band alignment in G0W0 (on r2SCAN's bands) predicts that the (001) facet of O$_7$Rb$_2$Sn$_3$ in Pnma, no. 62 has an ionisation potential of the most stable crystal face from one-shot GW of 6.70 eV and a depth of the G0W0 quasiparticle conduction band edge below the vacuum level of 2.54 eV.

an optimally tuned hybrid (PBE-based) gives AlGaSe$_4$Zn in I$\bar{4}$, no. 82 an optimally tuned short-range exact-exchange fraction of 34.0 % and a spread of the Wannier function used for tuning of 2.41 Å².

r2SCAN meta-GGA gives BeRu$_3$V$_2$ in P4/mmm, no. 123 a density of 9.17 g/cm^3, an energy relative to competing phases of 3 meV per atom, a crystal binding energy relative to isolated atoms of 5.76 eV/atom and an electronic DOS g(E$_F$) of 0.63 per eV per atom.

r2SCAN+rVV10 gives OSc$_4$Zr in C2/m, no. 12 an enthalpy of formation of -1.02 eV/atom.

r2SCAN meta-GGA predicts that a Li interstitial defect in La$_2$MgNbO$_6$ in P2$_1$/c, no. 14 has a binding energy of an extra lithium atom to the host lattice of -1.55 eV, a voltage for inserting one lithium atom of -1.55 V, an effective volume of one added lithium atom of 10.3 Å³ and a change in total magnetization of the cell upon insertion of one Li atom of -1 μB.

RPBE gives the (001) facet of GaMn$_7$N$_2$ in P4/mmm, no. 123 (remark: on the Mn2N side of (001), next to Mn) a dissociative adsorption barrier of gas-phase H$_2$ (RPBE) of 0.52 eV, a DFT-RPBE transition state energy for dissociative chemisorption of H$_2$ of 0.52 eV and a RPBE dissociative adsorption energy of H$_2$ (adjacent fragments) of -0.08 eV.

r2SCAN meta-GGA gives FeRh$_2$U in P4/mmm, no. 123 a calculated band gap E$_g$ of 0.00 eV.

r2SCAN meta-GGA predicts that the (116) surface of Mn2Pd7Sn3 in I4/mmm has an E$_{surf}$ of 1.12 J/m².

RPBE gives the (0001) facet of Pd$_6$Te in R$\bar{3}$m, no. 166 a ΔE_O (RPBE) of 1.78 eV, a RPBE adsorption energy of OOH of 3.91 eV and a DFT-RPBE adsorption energy of atomic oxygen minus that of OOH of -2.13 eV.

r2SCAN meta-GGA gives the (110) facet of Cs$_2$Mo$_3$O$_{10}$ in C2/c, no. 15 an E$_{surf}$ of 0.15 J/m².

r2SCAN+rVV10 gives the (110) facet of Se$_{12}$Te$_{17}$ in P1, no. 1 an E$_{surf}$ of 0.26 J/m².

r2SCAN+rVV10, against HSE06's band edges gives a H interstitial defect in monazite praseodymium phosphate (remark: 4f levels left out) a depth of the deepest CTL from the closest band edge of 2.89 eV, a donor ionisation energy (E$_C$ − E$_D$) of 2.89 eV, an acceptor ionisation energy (E$_A$ − E$_V$) of 4.60 eV and a ΔE$_{form}$(H_i, q = +1) at the VBM of -1.90 eV.

r2SCAN meta-GGA predicts that a neutral missing Ba atom in BaPtZn in P6$_3$/mmc, no. 194 (Ba-rich) has a formation enthalpy of 2.84 eV.

r2SCAN meta-GGA gives CaNi$_2$Si$_3$ in I4/mmm, no. 139 a mean energy for a set of vacant lattice sites of 1.65 eV.

r2SCAN+rVV10 predicts that MgTaO4 in P-1 has a density of 6.34 g/cm^3, an energy relative to competing phases of 135 meV per atom and a crystal binding energy relative to isolated atoms of 6.34 eV/atom.

r2SCAN meta-GGA predicts that the (331) facet of InRu$_2$V in Fm$\bar{3}$m, no. 225 has an E$_{surf}$ of 2.30 J/m².